Calculated properties

1. CaZr4S8 (space group R-3m), (01-12) surface: r2SCAN+rVV10 surface energy 0.7 J/m^2
2. Na2SO3 (space group P-3, no. 147), (0001) surface: r²SCAN (remark: may be polar) surface energy 0.8 J/m^2
3. V6OsSi (space group Pm-3, no. 200), (321) surface: r²SCAN surface energy 3.1 J/m^2
4. Ag2Ga2SeS3 (space group C2, no. 5), (210) surface: r2SCAN+rVV10 surface energy 0.6 J/m^2